Computed values

Task: estimate the DFT-HSE06 result for a Si–O defect pair (Si_C–O_i) in 4H-silicon carbide (C_k site, net magnetic moment 1 μB when the charge is +1 and 0 μB when it is 0) (remark: one charge is never the lowest (negative U); such values missed their lab check).
Answer: reorganisation energy λ for q = +1, starting at the q = 0 equilibrium geometry 0.67 eV, Huang–Rhys factor in charge state +1, starting from the geometry of charge state 0 19, effective phonon energy at charge +1, +1/0 configuration coordinate 32 meV, reorganisation energy λ for q = 0, starting at the q = +1 equilibrium geometry 0.88 eV, Huang–Rhys factor in charge state 0, starting from the geometry of charge state +1 20 and effective phonon energy at charge 0, +1/0 configuration coordinate 41 meV

Task: estimate the HISS result for B on Si's site next to Se on Si's site in diamond cubic Si (space group Fd-3m) (net spin 0 μB at charge +1 and 1 μB at charge 0) (remark: such values missed their lab check).
Answer: reorganisation energy λ for q = +1, starting at the q = 0 equilibrium geometry 0.03 eV, Huang–Rhys factor in charge state +1, starting from the geometry of charge state 0 1.3, effective phonon energy at charge +1, +1/0 configuration coordinate 25 meV, reorganisation energy λ for q = 0, starting at the q = +1 equilibrium geometry 0.03 eV, Huang–Rhys factor in charge state 0, starting from the geometry of charge state +1 1.2 and effective phonon energy at charge 0, +1/0 configuration coordinate 24 meV

Q: What does HISS give for an Al–vacancy defect pair (Al_Hf–V_O) in baddeleyite-type hafnium oxide (O site, CN = 4 (Hf), d_avg = 2.20 Å, M = 0 μB (q = -1), 1 μB (q = -2)) (remark: the pair isn't bound at some charges; such values missed their lab check)?
A: The reorganisation energy λ for q = -1, starting at the q = -2 equilibrium geometry is 0.95 eV, the Huang–Rhys factor in charge state -1, starting from the geometry of charge state -2 is 26, the effective phonon energy at charge -1, -1/-2 configuration coordinate is 30 meV and the effective phonon energy at charge -2, -1/-2 configuration coordinate is 29 meV.